Task: estimate the PBE result for In2GaAlO6 (R3, No. 146) (ε_[1-100] = -2.25%, uniaxial).
Answer: calculated band gap 2.25 eV